Computed values

[r2SCAN+rVV10] bare C54-TiSi2(001), surface Si atom (bonded to 2 Si and 3 Ti, and to 2 C of the adsorbate; 0.1 Å below the adsorbate-free surface's top heavy atom) beside intact adsorbed CoCp(CO)2, coverage 0.64 per nm² (remark: the thin slab distorts; the surface is metastable, as it has a lower form; at best metastable, as a reacted form is lower; a bond of the surface opens): smallest bonded Si–Si distance = 2.48 Å, maximum Si–Si bond length = 2.55 Å, minimum bond distance r_min(Si–Ti) = 2.50 Å, max. Si-Ti bond distance = 2.71 Å, shortest Si–C bond length to the adsorbate = 1.88 Å, largest Si(surface)–C(adsorbate) bond distance = 2.17 Å
[transition-state theory on HSE06-D3(BJ)//r2SCAN+rVV10] Si(110) with a single hydrogen atom chemisorbed on each first-layer silicon atom, etch step (*Si)(*SiH)2SiH + H2O(g) → (*Si)(*SiH)SiH(OH) + *SiH2 (H2O breaking the Si-Si chain bond), computational cell spanning 1.25 nm² in the surface plane (remark: r2SCAN+rVV10 missed its lab check on barriers): log10 of the rate of passage through the TS in s⁻¹ per free site from the gas-phase reactant at 1 Torr and 25 °C = -26.3, log10 of the rate of passage through the TS in s⁻¹ per free site from the gas-phase reactant at 1 Torr and 250 °C = -14.0, log10 of the rate of passage through the TS in s⁻¹ per free site from the gas-phase reactant at 1 Torr and 600 °C = -7.3, log10 k (k in s⁻¹, reaction from the adsorbed state, 25 °C) = -19.9
[r2SCAN-D4//ωB97X-D3(BJ)] gaseous AlCl(NH3), name: amminechloroaluminium (remark: not checked against measurements; the ion is at best metastable; a dipole-bound anion wouldn't show in this basis): adiabatic electron affinity (AEA) with the anion as a loose complex of fragments = 0.03 eV
[transition-state theory on r2SCAN+rVV10] bare TiN(100) slab, reaction [C2H3O2]* + MoO2Br2 → Br* + [C2H3O2]MoO2Br* at a full inhibitor layer of acetic acid (bound by AcOH → C2H3O2* + ½ H2; 5.6 per nm²), surface cell area 1.78 nm², p = 10 Pa (remark: not checked against measurements; from a constrained structure, not a true saddle; in the adsorbed product the ligand only bridges to the surface; the adsorbed precursor is ionized, so this holds only at about one per cell; the constraint may raise the top; the product can fall back, so it assumes a further step that takes 1 s; with estimated vibrations): log10 of the net turnover frequency in s⁻¹ at 250 °C, neglecting competing reactions = -12.5, log10 of the net turnover frequency in s⁻¹ at 400 °C, neglecting competing reactions = -13.1, log10 of the net turnover frequency in s⁻¹ at 550 °C, neglecting competing reactions = -13.5
[LAK on r2SCAN geometries] amorphous InGaZnO4 with a low mass density of 4.75 g cm⁻³, O atom (neighbours Ga at 1.82 Å (which has 4 O), Ga at 1.83 Å (4 O); 3.11 Å from the defect) at an O vacancy (charge 0; the missing O was bonded to 2 In, 1 Ga and 1 Zn; nearest metals Ga at 2.0 Å, Zn at 2.5 Å, In at 2.6 Å, In at 2.9 Å and Zn at 3.3 Å) (remark: such values missed their lab check; a learned potential made the glass): nuclear quadrupole coupling constant C_Q of ¹⁷O = -5.45 MHz, EFG asymmetry parameter η = 0.55
[r2SCAN-D4//PBE0-D3(BJ)] gas-phase reaction PH2(NiPr2) → PH2 + NiPr2 (remark: not checked against measurements): bond dissociation enthalpy, ΔH_298 = 236.3 kJ mol⁻¹
[PBE0-D3(BJ)/SMD//B3LYP-D4] combined attack of HF and H3O⁺ in water that cleaves the Ti–N bond of the oxidized titanium nitride surface model TiF3-NH2, microsolvated by 3 additional H2O, c(preassociated etchant) = 1 mol/L, entering ligand first adds to the metal center (remark: this method missed its lab check; the change with temperature is unreliable; the metal has fewer neighbors than in many solids, so may react far more easily than its film; the metal may hold too few waters; ωB97M-V's barriers on metals are below measured ones): log₁₀(k_TST/s⁻¹) per bond (80 °C, [preassociated etchant] = 1 M) = 3.6
[HSE06 on r2SCAN geometries] amorphous 1:3:2 indium-gallium-zinc oxide, Ga atom (neighbours O at 1.82, 1.83 and 1.90 Å; H at 1.63 Å; nearest metal In at 3.04 Å; 1.63 Å from the defect) at an O vacancy holding one H (charge 0; as H on metal; the missing O was bonded to 2 In and 1 Ga; nearest metals In at 1.7 Å, In at 2.0 Å, Ga at 2.2 Å, Zn at 3.4 Å and Zn at 3.5 Å) (remark: a learned potential made the glass; this form is never the stable one in HSE06): local s spin magnetization inside the PAW sphere = 0.009 electrons, p-electron spin moment of the atom within its PAW sphere = 0.020 electrons, atomic d spin population ρd within the PAW radius = 0.006 electrons
[DFT (LDA)] Al,Sc-codoped polar orthorhombic (Pca2_1) ZrO2 with Al on 3.12% and Sc on 3.12% of the cation sites and compensating vacancies on 1.56% of the O sites, no applied stress, one SQS realization with cell contents Zr30AlScO63 (remark: not checked against measurements): average high-frequency dielectric constant ε∞ = 5.42
[ωB97M-V//ωB97X-D3(BJ)] the gas-phase dissociation Co(OMe)⁻ → Co + OCH3⁻ (remark: not checked against measurements): E_diss at 0 K = 2.78 eV
[DFT-r2SCAN] Ge (Fd-3m) with Al on 0.463% of the Ge sites (2.0×10²⁰ cm⁻³), periodic array of neutral dopants, at the undoped r2SCAN lattice, site symmetry -43m (remark: not checked against measurements): mean radius R1 of the first coordination shell of Al = 2.451 Å, displacement of the Al atom from its ideal lattice site = 0.00 Å, mean NN distance dNN of the replaced atom (undoped host) = 2.458 Å
[RPBE + transition-state theory with r2SCAN vibrations] Cu surface vacancy on C2/m CuAl(001) with Al/Cu termination, ideally cut slab, termination of lowest surface energy, bulk cell with β = 125° (remark: the same calculation in r2SCAN missed its lab check on pure metals' adatoms): log10 D of the defect itself, not weighted by its concentration, in cm²/s at 300 °C along [0-10] = -7.3, log₁₀ δD (surface mass transport, cm³/s, 100 °C, along [0-10], stoichiometric) = -20.4, log₁₀ δD (surface mass transport, cm³/s, 300 °C, along [0-10], stoichiometric) = -16.8, log₁₀ δD (surface mass transport, cm³/s, 400 °C, along [0-10], stoichiometric) = -15.8
[PBEsol ΔSCF on r2SCAN+rVV10 geometries] bare Mo(110), Cl atom (bonded to 3 Mo of the surface; one of 2 alike) of the adsorbed product of the step TiCl3* → TiCl2* + Cl* (earlier: TiCl4 dissociates at its bond to Cl), coverage 0.89 per nm² (remark: not checked against measurements; the product may have lower forms): ΔBE(Cl 2p3/2) vs. Cl bonded to Ti in TiCl4(g) (adsorbate-free surface work function Φ added) = -1.86 eV
[ωB97M-V//r2SCAN+rVV10] a-Al2O3 (7.2 OH/nm²), reaction O-H* + HfCp2Cl2 → O-Hf(C5H5)Cl2* + CpH (HfCp2Cl2 = dichlorobis(cyclopentadienyl)hafnium), cell footprint 1.11 nm² (remark: not checked against measurements; one patch of a glass that a learned potential made; the slab has a lower form): reaction energy to the adsorbed products, relative to the separated reactants = -1.35 eV, ΔE, separated reactants → separated products = -0.73 eV, desorption energy E_des of the gas-phase product = 0.62 eV
[RPBE] Ru 4-atom cluster on the bare (001) face of tetragonal W2N (β-Mo2N-type), not reacted with the substrate (remark: the same calculation in r2SCAN+rVV10 missed its lab check; rests on an intact structure that is metastable against reacting with the surface; the surface is metastable, as it has a lower form): energy of the heaped or upright form less the flat-lying form = 0.65 eV
[PBE0-D3(BJ)/SMD//B3LYP-D4] conversion of H2O2 and Ga(OH)2(PH2)(H2O) to H2O and Ga(OH)2(OPH2)(H2O) in an aqueous medium, pure water as a continuum only, non-dissociated solutes at 1 mol/L (remark: checked against only a few measurements): free energy of reaction ΔGr (T = 25 °C) = -322.6 kJ mol⁻¹
[r2SCAN+rVV10] antipolar orthorhombic Pbca Hf0.5Zr0.5O2 with a strontium cation fraction of 3.12% and a compensating oxygen-vacancy concentration of 1.56% of O sites, no applied stress, one SQS realization with cell contents Zr16Hf15SrO63 (remark: not checked against measurements): pseudocubic lattice parameter, shortest axis = 5.018 Å, intermediate axis length of the pseudocubic unit cell = 5.094 Å, largest of the three pseudocubic cell lengths = 5.255 Å
[DFT-HSE06] Si2N2O in Cmc21, Ti on Si's site, charge -2, spin 1, about C1 symmetry, nucleus: Si with 3 N at 1.64 to 1.76 Å and 1 O at 1.65 Å, 2.98 Å from the atom with the most spin, mean of 2 alike (remark: this charge is never the stable one; the ground state is unsure): ∫(ρ↑ − ρ↓) dV over the atom's Voronoi cell = 0.020 electrons, integrated s spin density inside the atomic PAW sphere = 0.003 electrons, atomic p spin population ρp (PAW sphere) = 0.004 electrons, Nd↑ − Nd↓ in the atom's PAW sphere = 0.004 electrons
[r2SCAN+rVV10] isolated HCl molecule on a freestanding monolayer of hexagonal BN with a four-atom nanopore (one nitrogen atom and its three neighbors missing) whose 6 rim atoms are replaced by oxygen, at the penetration transition state: calculated gap between the highest occupied and lowest unoccupied states at Γ for a sheet supercell of 68 atoms = 4.44 eV
[DFT-r2SCAN] HfZrO4 in Pc, F on O's site next to a vacancy of Zr, polar orthorhombic phase, Hf and Zr in alternate (001) planes, charge -1, on the O site with 2 Hf at 2.04 to 2.13 Å and 1 Zr at 2.17 Å: Bader charge on a single O atom at 2.1 Å from the defect centre = -0.63 e, Bader charge on a single O atom at 2.2 Å from the defect centre = -1.27 e, partial charge q from Bader analysis of one O atom 2.4 Å away from the defect center, the lower in signed value of 2 types there = -1.25 e, net Bader charge of one oxygen atom located 2.4 Å from the center of the defect, for the higher-valued of 2 kinds of site there = -0.77 e, Bader charge on a single Hf atom at 2.6 Å from the defect centre = 2.66 e, Bader charge on a single O atom at 2.7 Å from the defect centre = -1.31 e
[PBEsol on rescaled r2SCAN geometries] TaAs in I41md, substrate-free layer, 0.67 nm thick, parallel to the (112) plane, [11-1] transport at 300 K, 6 atomic planes, top and bottom surfaces differ, upper one terminated by Ta (remark: not checked against measurements; functionals differ widely on its moments; very sensitive to the Fermi level): conductance per unit width in the ballistic limit = 2.02 G₀/nm, ballistic conductance per unit area = 0.233 ×10¹⁵ S/m², per-area ballistic conductance ratio (G/A)/(G/A)_bulk = 9.35, conductivity ratio σ/σ_bulk assuming equal, constant relaxation times = 4.84
[HSE06 on r2SCAN geometries] amorphous 2:1:3 indium-gallium-zinc oxide, Zn atom (bonded to 4 O; 3.66 Å from the defect) at an O vacancy holding two H (charge +2; as one H on metal and a hydroxyl; the missing O was bonded to 1 In and 3 Zn; nearest metals Zn at 1.7 Å, Zn at 2.2 Å, Zn at 2.2 Å, In at 2.5 Å and Zn at 3.0 Å) (remark: such values missed their lab check; a learned potential made the glass): C_Q (e²qQ/h) of ⁶⁷Zn = 29.8 MHz
[r2SCAN+rVV10] α-GeSe, carbon atom occupying a selenium lattice site: nearest-neighbour C–Ge distance, charge state 0 = 1.83 Å, displacement of C from the lattice site in charge state 0 = 0.63 Å, nearest-neighbour C–Ge distance, charge state -2 = 2.00 Å, displacement of C from the lattice site in charge state -2 = 0.36 Å
[a collision-limit estimate on r2SCAN-D4//PBE0-D3(BJ) with Lindemann falloff] gas-phase reaction CH3C(CH3)NH → CH3C(CH3)N + H (remark: not checked against measurements): upper bound on the rate constant as log10(k/s⁻¹), 300 °C, 100 Pa N2 = -16.1
[DFT-r2SCAN] amorphous In-Ga mixed oxide with a molar In-to-Ga ratio of 1:5, 60 Ga atoms, melt-quench model no. 2, without defects (remark: not checked against measurements; a learned potential made the glass): atom-to-atom spread (1σ) of the initial-state Ga 1s shift = 0.20 eV, minimum initial-state ΔBE(Ga 1s) referenced to the average BE = -0.41 eV, highest initial-state Ga 1s binding energy minus the mean for the same atoms = 0.42 eV
[r2SCAN on PBEsol geometries] Ni5Al3 in Cmmm, randomly placed Al vacancies, 6.2 per 100 lattice sites, or 17% of the Al sites: Fermi-level DOS per atom = 0.38 states/(eV atom)
[transition-state theory on HSE06-D3(BJ)//r2SCAN+rVV10] low-cristobalite SiO2(101) with 4.9 single silanol groups per square nanometre, reaction O-H* + SiCl4 → O-SiCl3* + HCl (first ligand exchange), cell cross-section 1.63 nm² parallel to the surface (remark: r2SCAN+rVV10 missed its lab check on barriers): log rate (base 10, s⁻¹ per free site) with the gas at 1 Torr as the initial state, at 100 °C = -5.1, log rate (base 10, s⁻¹ per free site) with the gas at 1 Torr as the initial state, at 200 °C = -3.9, log rate (base 10, s⁻¹ per free site) with the gas at 1 Torr as the initial state, at 300 °C = -3.0, log rate (base 10, s⁻¹ per free site) with the gas at 1 Torr as the initial state, at 400 °C = -2.5, log10 of the surface reaction rate constant in s⁻¹, starting from the adsorbed state, at 100 °C = -0.1, log10 of the surface reaction rate constant in s⁻¹, starting from the adsorbed state, at 200 °C = 2.3
[r2SCAN+rVV10] Pca2₁ HfO2 with 6.25% Ti on the cation sites, (111) film with εxx = εyy = 0% in the film plane, one quasirandom Hf30Ti2O64 supercell, monodomain, index 1 for the long axis, index 3 for the polarization direction relative to fluorite: clamped-ion piezoelectric constant e33 = 0.64 C/m², e33 (internal-strain contribution) = -2.23 C/m², clamped-ion elastic constant C33 = 456 GPa
[r2SCAN ΔSCF on r2SCAN+rVV10 geometries] clean (110) surface of RuAl, surface Ru atom (bonded to H, 6 Al and 4 Ru; level with the adsorbate-free surface's top heavy atom) beside reacted HCOOH (split into CHO2 (on Al and Ru) and H (on Ru)), coverage = 1.00/nm2 (remark: its lab check passed, but had no case like this; its calibration, in a metal, may not carry over; other products may be lower): Ru 3d5/2 BE (vs. EF, one-point calibration to experiment) = 278.60 eV
[ωB97X-D3(BJ)] the reactant complex of the gas-phase protolysis MoF6 + (CH3)3CNH2 → Mo((CH3)3CNH)F5 + HF, singlet: d(Mo–F) for the bond broken by the reaction = 1.86 Å, Mo-F Mayer bond order (bond broken by the reaction) = 0.94, d(H–N) for the bond broken by the reaction = 1.02 Å, H-N Mayer bond order (bond broken by the reaction) = 0.95, d(Mo–N) for the bond formed by the reaction = 2.29 Å, Mayer bond order of the Mo–N bond formed in the reaction = 0.57
[r2SCAN-D4/SMD//B3LYP-D4] the aqueous cleavage of the Al-Sb bond of Al(OH)2(H2O)-SbH2 (a cluster model of AlSb) by HBr, 3 further explicit waters, etchant at 1 mol/L, its parts already together, a path on which the metal first binds the new group (remark: this method missed its lab check; includes the metal's uptake of water; the metal may hold too few waters): product-complex free energy at 25 °C, referenced to the free reactants = -77.2 kJ mol⁻¹
[harmonic transition-state theory on RPBE//rev-vdW-DF2] Ir(CH2CHCH2)* → Ir(CH2CCH2)* + H* step on the Si-terminated IrSi(011) slab (axes b < a < c) (remark: the barrier may be too low, as DFT didn't follow the whole path): log10(kf/s⁻¹) at 200 °C = -1.6, log10(kf/s⁻¹) at 300 °C = 0.8, log10(kf/s⁻¹) at 400 °C = 2.6, log10 of the reverse rate constant in s⁻¹ at 300 °C, per site at unit coverages = 9.6